DFT results

Formula	Space group	System	Functional	Remark	Result	observed
ZnSbAsO	P4/nmm	-	SevenNet-0 (machine-learned potential)	without LO-TO splitting	top zone-centre optical mode 243 cm⁻¹	-
strontium titanium oxide	#99	+0.8% biaxial strain in the (001) plane	DFT (PBEsol)	-	cell parameter a 3.920 Å; unit-cell parameter c 3.877 Å; crystal density 5.115 g cm⁻³; average nearest-neighbor distance ⟨d$_{NN}$⟩ 2.091 Å; shortest center-to-vertex distance in the Sr coordination polyhedron 2.732 Å; longest Sr–neighbour distance in the first coordination sphere 2.782 Å	unstrained SrTiO3 (Pm-3m): density = 5110 kg/m³ (298 K)
ZrAl$_2$SrO$_6$	#123	-	SevenNet-l3i5 (machine-learned potential)	without LO-TO splitting	top zone-centre optical mode 873 cm⁻¹	-
Sn$_4$S$_5$Se$_3$	#8	-1.2% uniaxial strain along [010]	PET-OMat-S (machine-learned potential)	-	strain energy 0.669 meV atom⁻¹; uniaxial tensile stress (negative in compression) -0.728 GPa	-
antifluorite dimagnesium plumbide	-	on the lattice of Mg2Sn	AM05	-	bulk modulus K 48 GPa	unstrained Mg2Pb (Fm-3m): bulk modulus = 38.6 GPa (Voigt average from measured stiffnesses)
Fe$_2$RuBiO$_6$	#146	+3% biaxial strain in the (0001) plane, other dimensions held	DFT (PBEsol)	-	average nearest-neighbor distance ⟨d$_{NN}$⟩ 2.006 Å; longest Fe–neighbour distance in the first coordination sphere 2.201 Å	-
Sn$_6$Cu$_5$Au	#12	-1.5% biaxial strain in the (010) plane	DFT (PBE)	-	longest Cu–neighbour distance in the first coordination sphere 2.811 Å; out-of-plane strain ε$_⊥$ for the (010) orientation 1.526 %	-
Ni$_2$PtPdSi$_4$	#6	+4.5% uniaxial strain along [010], other dimensions held	DFT (r2SCAN)	-	density of states N(E) averaged over approximately E$_F$ ± 0.2 eV 0.252 states/eV per atom; strain energy 18.38 meV atom⁻¹; uniaxial tensile stress (negative in compression) 9.496 GPa	-
FeCo2Te4	C2/m	at 5 GPa	r²SCAN+rVV10	-	density of states N(E) averaged over approximately E$_F$ ± 0.2 eV 0.328 states/eV per atom; spin polarization ratio near the Fermi energy 4.81 %; largest single-site spin moment (m$_{max}$) 2.369 μB	-
Ba2TiNbS6	P-3m1	-1.6% uniaxial strain along [1-100]	CHGNet 0.3.0 (machine-learned potential)	doubtful: this method may have relaxed the cell to another structure than the given one	volume 24 Å3/atom	-
Al$_2$NP	#160	+2.4% biaxial strain in the (0001) plane	PET-OMat-S+D3(BJ) (machine-learned potential)	-	volume 15 Å3/atom	-
Rb$_2$BrCl	#123	-	DFT (PBE)	-	volume 35 Å3/atom	-